r2SCAN+rVV10 gives TaCl5 adsorbed on bare hexagonal La2O3(0001) (coverage 0.83 per nm², intact) an energy cost of deforming the surface to its adsorbed geometry of 1.41 eV, a deformation energy of the adsorbate of 1.25 eV, an interaction energy of the deformed adsorbate and surface of -6.08 eV, a non-local dispersion part of the adsorption energy of -0.61 eV, a ΔZPVE upon adsorption of 0.02 eV and an ω_max of the adsorbate (harmonic) of 368 cm-1.
r2SCAN+rVV10 predicts that AlEt3 adsorbed on fluorinated bixbyite Y2O3(111), with 3.1 bridging F per nm² (0.52 intact molecules per nm²) has an energy cost of deforming the surface to its adsorbed geometry of 0.34 eV, a deformation energy of the adsorbate of 0.72 eV, an interaction energy of the deformed adsorbate and surface of -3.79 eV and a non-local dispersion part of the adsorption energy of -0.59 eV.